Relaxed structures from a DFT study of interstitial Ru at the perfect screw dislocation in Si (Fd-3m)

They can include metastable forms and reference structures, such as a clean host or a free molecule. Learned potentials proposed many of the starting structures, and made any amorphous part.

The defect in the dipole's cell (RuSi576), relaxed in r2SCAN:
577
Lattice="20.3435 -18.8596 1.9249 19.8426 18.8596 -1.9245 0 0 15.3992" pbc="T T T"
Si 28.896 9.804 -0.941
Si 13.281 8.982 -0.703
Si 26.661 9.066 -0.717
Si 13.277 6.623 -0.632
Si 15.497 9.796 -0.563
Si 24.415 13.013 -0.571
Si 17.761 5.884 -0.464
Si 24.44 5.928 -0.521
Si 19.974 9.044 -0.495
Si 22.196 9.847 -0.531
Si 15.496 12.16 -0.541
Si 22.192 12.206 -0.484
Si 17.722 12.944 -0.453
Si 19.98 6.687 -0.45
Si 17.788 3.528 -0.321
Si 17.703 15.298 -0.325
Si 19.917 16.11 -0.296
Si 15.733 0.364 -0.029
Si 39.078 0.392 0.001
Si 19.862 18.462 -0.049
Si 13.57 -0.455 0.05
Si 5.607 0.445 0.084
Si 24.643 -3.502 0.389
Si 13.504 -2.815 0.364
Si 5.49 2.79 0.362
Si 26.871 -2.699 0.525
Si 34.242 3.272 0.459
Si 11.32 -3.708 0.649
Si 7.721 3.517 0.609
Si 11.309 -6.028 0.728
Si 7.714 5.893 0.701
Si 29.148 -6.632 0.827
Si 30.025 6.646 0.864
Si 30.02 9.01 0.929
Si 9.928 6.668 1.042
Si 9.928 9.036 0.958
Si 9.058 -6.695 1.052
Si 31.351 -5.806 1.15
Ru 32.147 1.895 1.122
Si 31.319 -3.389 1.226
Si 27.764 3.615 1.249
Si 27.778 5.955 1.186
Si 12.159 9.802 1.165
Si 25.546 9.855 1.246
Si 12.205 2.68 1.348
Si 14.409 5.849 1.335
Si 25.546 12.217 1.305
Si 14.356 13.014 1.332
Si 6.769 -2.665 1.382
Si 33.525 -2.567 1.407
Si 30.053 0.897 1.448
Si 16.629 6.657 1.432
Si 23.322 6.708 1.412
Si 16.623 9.017 1.374
Si 23.319 9.066 1.377
Si 18.846 9.813 1.426
Si 4.55 -3.484 1.501
Si 25.564 2.795 1.542
Si 14.425 3.49 1.488
Si 21.102 5.907 1.483
Si 18.84 12.168 1.464
Si 21.06 12.971 1.461
Si 10.29 -0.552 1.606
Si 18.912 2.738 1.637
Si 21.124 3.55 1.616
Si 21.035 15.325 1.598
Si 33.517 -0.136 1.709
Si 23.367 -0.382 1.918
Si 2.207 0.422 1.906
Si 12.407 0.355 1.883
Si 18.981 0.387 1.903
Si 25.544 0.447 1.853
Si 35.793 0.403 1.931
Si 16.777 -0.434 1.954
Si 6.686 -0.338 2.029
Si 19.161 -16.117 2.188
Si 21.372 -15.303 2.206
Si 21.275 -3.544 2.208
Si 16.829 -2.788 2.187
Si 21.349 -12.948 2.338
Si 19.078 -6.719 2.342
Si 21.298 -5.902 2.349
Si 14.618 -3.597 2.293
Si 23.489 -2.726 2.253
Si 35.646 2.738 2.251
Si 4.363 3.578 2.288
Si 16.83 -12.286 2.391
Si 23.568 -12.143 2.41
Si 16.851 -9.911 2.435
Si 23.567 -9.785 2.441
Si 19.076 -9.082 2.387
Si 14.629 -5.953 2.426
Si 14.61 -13.178 2.494
Si 25.792 -6.614 2.509
Si 10.158 -2.777 2.516
Si 12.412 -9.107 2.636
Si 25.787 -8.972 2.574
Si 12.415 -6.756 2.639
Si 28.045 -3.46 2.584
Si 31.036 3.55 2.605
Si 28.029 -5.836 2.695
Si 8.816 2.871 2.654
Si 31.122 5.886 2.752
Si 8.718 0.564 2.933
Si 28.895 9.817 2.914
Si 7.939 -5.872 3.043
Si 11.06 5.858 3.034
Si 32.5 -6.693 3.064
Si 13.277 9.013 3.135
Si 26.661 9.071 3.146
Si 7.95 -3.501 3.159
Si 30.241 -2.684 3.235
Si 28.844 2.966 3.237
Si 11.063 3.49 3.179
Si 13.284 6.648 3.213
Si 26.658 6.714 3.155
Si 34.673 -3.453 3.346
Si 24.435 5.933 3.336
Si 19.97 9.038 3.35
Si 15.494 9.822 3.265
Si 22.193 9.841 3.314
Si 15.483 12.192 3.274
Si 24.411 13.002 3.267
Si 28.794 0.623 3.386
Si 17.754 5.876 3.38
Si 19.974 6.681 3.396
Si 22.189 12.198 3.361
Si 17.717 12.952 3.39
Si 36.924 -2.76 3.531
Si 3.401 -2.715 3.481
Si 15.563 2.7 3.471
Si 17.777 3.518 3.522
Si 24.447 3.579 3.466
Si 17.696 15.305 3.518
Si 22.238 2.769 3.563
Si 19.911 16.114 3.552
Si 3.252 -0.375 3.818
Si 26.704 -0.354 3.787
Si 36.923 -0.418 3.798
Si 15.604 0.357 3.829
Si 22.29 0.417 3.821
Si 39.117 0.397 3.84
Si 32.494 0.467 3.824
Si 19.864 18.463 3.827
Si 13.38 -0.462 3.932
Si 20.099 -0.402 3.852
Si 5.416 0.437 3.899
Si 22.496 -16.089 4.105
Si 18.03 -15.331 4.138
Si 17.947 -3.574 4.126
Si 20.157 -2.755 4.102
Si 24.627 -3.49 4.245
Si 13.491 -2.807 4.211
Si 5.476 2.796 4.212
Si 18.011 -12.984 4.285
Si 24.689 -12.927 4.337
Si 20.229 -12.176 4.272
Si 20.219 -9.822 4.312
Si 15.752 -6.738 4.337
Si 22.433 -6.659 4.298
Si 17.968 -5.931 4.259
Si 34.532 3.504 4.256
Si 13.529 -12.269 4.444
Si 15.75 -9.097 4.372
Si 22.441 -9.017 4.351
Si 24.656 -5.851 4.392
Si 26.849 -2.68 4.377
Si 30.464 -0.538 4.398
Si 32.286 2.766 4.393
Si 26.912 -12.144 4.504
Si 13.535 -9.911 4.513
Si 26.912 -9.788 4.514
Si 11.26 -3.533 4.463
Si 7.661 3.686 4.495
Si 11.267 -5.909 4.563
Si 7.671 6.006 4.566
Si 29.151 -6.673 4.679
Si 29.998 6.672 4.742
Si 29.141 -9.033 4.755
Si 9.931 9.028 4.81
Si 30.013 9.028 4.796
Si 9.052 -6.677 4.91
Si 9.923 6.67 4.888
Si 31.403 -6 4.992
Si 12.164 9.77 5.042
Si 31.419 -3.677 5.061
Si 27.767 5.946 5.074
Si 25.531 9.873 5.093
Si 6.778 -2.698 5.203
Si 12.214 2.652 5.225
Si 27.717 3.593 5.215
Si 14.406 5.842 5.18
Si 16.619 9.021 5.209
Si 23.312 9.07 5.228
Si 25.532 12.227 5.156
Si 14.385 12.932 5.214
Si 4.555 -3.501 5.338
Si 33.596 -2.753 5.327
Si 14.432 3.477 5.34
Si 21.093 5.911 5.332
Si 16.626 6.658 5.274
Si 23.311 6.714 5.264
Si 18.847 9.813 5.271
Si 18.842 12.17 5.307
Si 21.064 12.975 5.307
Si 25.526 2.791 5.42
Si 21.042 15.331 5.442
Si 8.695 0.532 5.454
Si 18.902 2.742 5.483
Si 21.113 3.556 5.466
Si 33.692 -0.393 5.645
Si 6.578 -0.373 5.734
Si 18.967 0.388 5.727
Si 25.62 0.442 5.702
Si 16.778 -0.434 5.756
Si 23.414 -0.374 5.775
Si 2.22 0.42 5.806
Si 35.863 0.381 5.769
Si 12.301 0.324 5.876
Si 19.161 -16.117 6.027
Si 16.823 -2.786 6.027
Si 21.375 -15.309 6.051
Si 14.614 -3.599 6.138
Si 21.277 -3.533 6.063
Si 23.489 -2.717 6.113
Si 35.672 2.714 6.12
Si 4.36 3.573 6.143
Si 21.353 -12.955 6.185
Si 16.885 -12.209 6.235
Si 19.097 -9.051 6.238
Si 19.088 -6.696 6.195
Si 21.306 -5.888 6.201
Si 14.662 -13.006 6.34
Si 23.573 -12.154 6.26
Si 16.877 -9.855 6.284
Si 23.563 -9.799 6.289
Si 14.631 -5.955 6.266
Si 25.791 -9.017 6.418
Si 12.409 -6.741 6.441
Si 25.784 -6.655 6.353
Si 28.013 -3.512 6.41
Si 8.822 2.756 6.363
Si 12.407 -9.099 6.458
Si 28.011 -5.876 6.538
Si 10.167 -2.887 6.509
Si 31.113 3.498 6.49
Si 31.133 5.861 6.594
Si 10.269 -0.58 6.784
Si 30.451 -0.622 6.818
Si 28.889 9.821 6.776
Si 7.922 -5.868 6.904
Si 30.272 -2.932 6.939
Si 11.042 5.848 6.88
Si 32.516 -6.741 6.963
Si 7.92 -3.502 7.038
Si 11.03 3.48 7.003
Si 26.63 6.763 6.995
Si 13.285 8.967 6.993
Si 26.646 9.103 6.989
Si 28.9 2.775 7.078
Si 13.279 6.613 7.065
Si 15.504 9.777 7.126
Si 15.509 12.132 7.142
Si 24.412 13.015 7.126
Si 34.722 -3.572 7.242
Si 17.756 5.892 7.231
Si 24.424 5.939 7.187
Si 19.978 6.691 7.249
Si 19.97 9.047 7.202
Si 22.193 9.849 7.168
Si 22.189 12.207 7.214
Si 17.726 12.936 7.243
Si 3.418 -2.715 7.322
Si 15.578 2.712 7.33
Si 24.421 3.584 7.334
Si 36.935 -2.778 7.392
Si 22.216 2.773 7.418
Si 17.786 3.534 7.377
Si 17.71 15.29 7.372
Si 19.92 16.106 7.402
Si 32.474 0.346 7.573
Si 22.26 0.419 7.649
Si 13.57 -0.453 7.748
Si 3.384 -0.373 7.683
Si 20.061 -0.401 7.692
Si 26.651 -0.379 7.704
Si 36.917 -0.431 7.668
Si 15.732 0.368 7.668
Si 39.096 0.392 7.701
Si 19.864 18.457 7.655
Si 5.607 0.439 7.785
Si 22.491 -16.088 7.963
Si 18.042 -15.334 7.992
Si 17.937 -3.566 7.975
Si 20.145 -2.752 7.951
Si 28.767 0.546 7.954
Si 18.014 -12.981 8.134
Si 20.232 -12.178 8.119
Si 22.432 -6.665 8.147
Si 17.962 -5.923 8.11
Si 24.631 -3.509 8.089
Si 13.505 -2.813 8.063
Si 5.485 2.784 8.064
Si 34.53 3.47 8.113
Si 24.69 -12.931 8.197
Si 20.221 -9.824 8.16
Si 15.751 -9.085 8.226
Si 22.441 -9.021 8.199
Si 15.744 -6.729 8.191
Si 24.654 -5.866 8.236
Si 26.851 -2.703 8.226
Si 13.527 -12.233 8.309
Si 11.322 -3.705 8.349
Si 32.312 2.651 8.266
Si 7.717 3.508 8.31
Si 26.905 -12.132 8.403
Si 13.524 -9.87 8.366
Si 26.906 -9.783 8.392
Si 11.31 -6.026 8.429
Si 7.709 5.882 8.403
Si 29.146 -6.685 8.527
Si 29.142 -9.045 8.609
Si 30.019 6.661 8.594
Si 30.026 9.02 8.649
Si 9.924 6.65 8.746
Si 9.924 9.011 8.663
Si 9.057 -6.683 8.761
Si 31.382 -5.967 8.853
Si 31.396 -3.622 8.918
Si 27.76 6.014 8.883
Si 12.164 9.745 8.882
Si 12.204 2.681 9.05
Si 27.752 3.692 8.955
Si 14.407 5.853 9.042
Si 25.537 9.879 8.952
Si 25.541 12.234 9.008
Si 6.77 -2.672 9.086
Si 16.628 6.657 9.135
Si 23.315 6.717 9.122
Si 16.621 9.016 9.079
Si 23.315 9.075 9.082
Si 18.845 9.812 9.128
Si 14.39 12.891 9.059
Si 4.546 -3.483 9.198
Si 33.605 -2.816 9.175
Si 25.567 2.796 9.245
Si 14.424 3.493 9.191
Si 21.096 5.913 9.187
Si 18.839 12.166 9.167
Si 21.058 12.971 9.163
Si 10.291 -0.552 9.307
Si 18.904 2.745 9.342
Si 21.114 3.557 9.328
Si 21.033 15.324 9.301
Si 33.584 -0.47 9.45
Si 25.499 0.435 9.546
Si 23.33 -0.379 9.618
Si 2.208 0.418 9.609
Si 12.408 0.355 9.584
Si 18.968 0.392 9.606
Si 35.777 0.357 9.602
Si 16.768 -0.43 9.655
Si 6.687 -0.343 9.732
Si 19.164 -16.119 9.885
Si 21.373 -15.304 9.906
Si 21.271 -3.54 9.907
Si 16.827 -2.784 9.889
Si 23.48 -2.722 9.95
Si 21.347 -12.95 10.038
Si 19.085 -6.703 10.041
Si 21.302 -5.895 10.048
Si 14.617 -3.593 9.995
Si 35.669 2.696 9.983
Si 4.357 3.574 9.991
Si 16.883 -12.223 10.086
Si 23.565 -12.15 10.11
Si 16.875 -9.866 10.134
Si 23.562 -9.793 10.14
Si 19.095 -9.059 10.087
Si 14.631 -5.949 10.128
Si 14.66 -13.028 10.186
Si 25.783 -6.636 10.205
Si 10.159 -2.777 10.218
Si 12.417 -9.099 10.342
Si 25.781 -8.989 10.273
Si 12.418 -6.75 10.342
Si 28.025 -3.513 10.252
Si 28.019 -5.877 10.385
Si 28.776 0.578 10.431
Si 8.815 2.869 10.356
Si 31.179 3.465 10.365
Si 31.163 5.827 10.446
Si 8.718 0.562 10.635
Si 28.913 9.789 10.646
Si 11.059 5.854 10.741
Si 32.518 -6.771 10.791
Si 7.943 -5.877 10.759
Si 30.265 -2.858 10.799
Si 28.918 2.875 10.784
Si 26.659 9.097 10.846
Si 7.953 -3.504 10.867
Si 11.062 3.486 10.883
Si 13.283 6.641 10.929
Si 26.655 6.754 10.852
Si 13.277 9.004 10.863
Si 24.443 5.936 11.039
Si 15.501 9.796 10.992
Si 22.189 9.844 11.019
Si 15.495 12.155 11.019
Si 24.409 13.005 10.975
Si 34.734 -3.623 11.082
Si 17.751 5.879 11.086
Si 19.972 6.684 11.101
Si 19.968 9.04 11.055
Si 22.187 12.201 11.065
Si 17.719 12.945 11.101
Si 36.935 -2.789 11.238
Si 3.4 -2.717 11.184
Si 15.56 2.701 11.175
Si 17.773 3.521 11.229
Si 24.463 3.579 11.173
Si 17.698 15.299 11.232
Si 22.246 2.774 11.267
Si 19.911 16.111 11.261
Si 26.773 -0.337 11.416
Si 32.563 0.346 11.434
Si 30.448 -0.618 11.492
Si 3.253 -0.376 11.522
Si 36.903 -0.438 11.494
Si 15.602 0.358 11.534
Si 22.27 0.422 11.521
Si 39.102 0.383 11.54
Si 19.854 18.46 11.531
Si 13.379 -0.461 11.635
Si 20.086 -0.401 11.553
Si 5.417 0.438 11.601
Si 22.488 -16.093 11.81
Si 18.038 -15.348 11.848
Si 17.948 -3.573 11.828
Si 20.157 -2.753 11.803
Si 24.634 -3.487 11.93
Si 13.491 -2.808 11.915
Si 5.476 2.797 11.913
Si 18.007 -12.993 11.99
Si 24.684 -12.932 12.039
Si 20.226 -12.182 11.975
Si 20.219 -9.825 12.014
Si 15.754 -6.735 12.041
Si 22.434 -6.659 11.997
Si 17.97 -5.928 11.961
Si 26.855 -2.666 12.036
Si 34.535 3.446 11.987
Si 15.758 -9.093 12.077
Si 22.441 -9.019 12.051
Si 24.657 -5.85 12.086
Si 13.546 -12.258 12.165
Si 26.908 -12.152 12.206
Si 13.542 -9.903 12.221
Si 26.906 -9.798 12.215
Si 11.261 -3.535 12.165
Si 32.331 2.615 12.207
Si 7.661 3.689 12.196
Si 11.27 -5.912 12.268
Si 7.672 6.009 12.268
Si 29.138 -6.691 12.377
Si 29.135 -9.047 12.456
Si 30.074 6.547 12.489
Si 30.049 8.944 12.516
Si 9.928 9.038 12.516
Si 9.063 -6.694 12.626
Si 9.923 6.677 12.592
Si 31.392 -6.031 12.688
Si 31.392 -3.713 12.731
Si 27.796 5.944 12.721
Si 27.81 3.608 12.773
Si 12.154 9.801 12.759
Si 25.534 9.87 12.802
Si 6.777 -2.695 12.905
Si 12.213 2.65 12.928
Si 14.407 5.838 12.891
Si 16.623 9.014 12.931
Si 23.313 9.069 12.929
Si 25.534 12.224 12.862
Si 14.371 12.951 12.937
Si 4.554 -3.499 13.043
Si 33.598 -2.88 12.994
Si 14.431 3.474 13.046
Si 21.097 5.909 13.034
Si 16.627 6.652 12.987
Si 23.316 6.712 12.965
Si 18.848 9.812 12.978
Si 18.844 12.169 13.016
Si 21.065 12.976 13.013
Si 25.604 2.789 13.096
Si 21.044 15.332 13.148
Si 8.697 0.534 13.156
Si 18.905 2.74 13.185
Si 21.118 3.554 13.167
Si 33.694 -0.545 13.254
Si 25.65 0.435 13.349
Si 6.579 -0.37 13.436
Si 23.432 -0.37 13.444
Si 18.968 0.387 13.434
Si 16.779 -0.437 13.46
Si 2.213 0.419 13.507
Si 35.825 0.359 13.466
Si 12.3 0.324 13.579
Si 19.146 -16.13 13.749
Si 16.823 -2.789 13.729
Si 21.363 -15.318 13.76
Si 14.614 -3.603 13.841
Si 21.287 -3.532 13.76
Si 23.503 -2.713 13.803
Si 4.362 3.579 13.843
Si 21.347 -12.962 13.891
Si 16.876 -12.232 13.943
Si 19.094 -9.059 13.94
Si 19.089 -6.702 13.896
Si 21.308 -5.889 13.9
Si 30.25 -0.597 13.851
Si 35.611 2.681 13.9
Si 23.567 -12.157 13.962
Si 16.874 -9.872 13.988
Si 23.561 -9.8 13.991
Si 25.779 -6.654 14.05
Si 14.63 -5.96 13.971
Si 14.658 -13.05 14.054
Si 25.788 -9.015 14.118
Si 12.409 -6.75 14.146
Si 27.986 -3.505 14.073
Si 8.824 2.758 14.063
Si 12.414 -9.112 14.169
Si 28.003 -5.867 14.229
Si 10.167 -2.886 14.209
Si 31.214 5.658 14.367
Si 30.218 -2.837 14.535
Si 10.269 -0.58 14.485
Si 7.922 -5.868 14.604
Si 31.34 3.181 14.561
Si 11.043 5.853 14.581
Si 32.493 -6.694 14.689
Si 7.92 -3.501 14.738
Si 28.943 2.878 14.667
Si 11.03 3.484 14.704
Si 26.66 6.715 14.682
Si 32.202 0.325 14.836
Si 34.693 -3.543 14.97
Si 3.419 -2.714 15.027
Si 28.686 0.598 15.015
Si 15.58 2.706 15.031
Si 24.455 3.573 15.005
Si 36.921 -2.773 15.1
Si 22.241 2.766 15.106
Si 22.293 0.413 15.341
Si 3.384 -0.371 15.382
Si 20.083 -0.403 15.39
Si 26.638 -0.386 15.384
Si 36.891 -0.427 15.374
Si 20.153 -2.755 15.649
Si 22.493 -16.087 15.666
Si 17.995 -15.364 15.713
Si 17.941 -3.571 15.675
Si 17.996 -13.009 15.845
Si 20.217 -12.192 15.823
Si 22.433 -6.666 15.848
Si 17.961 -5.93 15.81
Si 24.694 -12.923 15.897
Si 20.215 -9.835 15.863
Si 15.747 -9.103 15.93
Si 22.437 -9.024 15.9
Si 15.743 -6.742 15.893
Si 24.656 -5.861 15.935
Si 13.536 -12.274 16.033
Si 26.909 -12.117 16.103
Si 13.524 -9.902 16.072
Si 26.913 -9.763 16.093
Si 29.149 -9.005 16.309
